Calculated properties

Q: What does HSE06 give for TaCu2AgSe4 in P-42m, tetragonal?
A: The theoretical smallest valence-to-conduction band separation at the same k-point is 3.00 eV.

Q: What does HSE06 give for Sc(C2H3O3N2)(OH)F in P-1, triclinic?
A: The theoretical smallest valence-to-conduction band separation at the same k-point is 5.55 eV, the density is 1.46 g/cm3 and the signed distance to the hull of all other phases (positive above) is 43 meV atom⁻¹.

Q: What does HSE06 give for CuKGeS3 in C2/c, monoclinic?
A: The theoretical smallest valence-to-conduction band separation at the same k-point is 1.21 eV.

Q: What does HSE06 give for SrLa2Ta2O3N4 in Cmc21?
A: The theoretical smallest valence-to-conduction band separation at the same k-point is 1.84 eV.

Task: estimate the HSE06 result for CdS2 in P6_3/mmc, hexagonal.
Answer: theoretical smallest valence-to-conduction band separation at the same k-point 1.22 eV

Q: What does HSE06 give for Si2(CN2)N2 in Aea2?
A: The theoretical smallest valence-to-conduction band separation at the same k-point is 5.82 eV.

Task: estimate the HSE06 result for AuBa2As in R-3m, rhombohedral.
Answer: theoretical smallest valence-to-conduction band separation at the same k-point 1.10 eV

Q: What does HSE06 give for CsRbGeCl6 in F-43m?
A: The theoretical smallest valence-to-conduction band separation at the same k-point is 3.37 eV and the theoretical SOC-corrected band gap is 3.35 eV.

Q: What does HSE06 give for CdCu2SiTe2Se2 in Fmm2, orthorhombic?
A: The theoretical smallest valence-to-conduction band separation at the same k-point is 1.18 eV and the theoretical SOC-corrected band gap is 1.05 eV.

Task: estimate the HSE06 result for Li6C3Cl2 in P21/c.
Answer: theoretical smallest valence-to-conduction band separation at the same k-point 3.35 eV, density 1.74 g/cm3 and signed distance to the hull of all other phases (positive above) 58 meV atom⁻¹

Q: What does HSE06 give for brookite (TiO2)?
A: The theoretical smallest valence-to-conduction band separation at the same k-point is 3.87 eV.
In the lab, it shows a band gap of 3.0 eV (brookite).

Q: What does HSE06 give for ScSbSe3 in R3m, rhombohedral?
A: The theoretical smallest valence-to-conduction band separation at the same k-point is 1.10 eV.

Task: estimate the HSE06 result for MnZnS2 in P-4m2, tetragonal.
Answer: theoretical smallest valence-to-conduction band separation at the same k-point 3.60 eV

Task: estimate the r2SCANh result for SiC in P6_222, hexagonal.
Answer: theoretical smallest valence-to-conduction band separation at the same k-point 4.03 eV, density 3.49 g/cm3 and signed distance to the hull of all other phases (positive above) 650 meV atom⁻¹
When SiC (6H, P63mc) is measured, the density is 3.21 g/cm³ (calculated from cell, X-ray). When SiC (cubic, F-43m) is measured, the smallest direct gap is 6.0 eV (300 K).

Q: What does HSE06 give for Sr4Bi2Te in I-42d?
A: The theoretical smallest valence-to-conduction band separation at the same k-point is 1.53 eV.

Task: estimate the HSE06 result for orthorhombic TlF in Pbcm.
Answer: theoretical smallest valence-to-conduction band separation at the same k-point 3.93 eV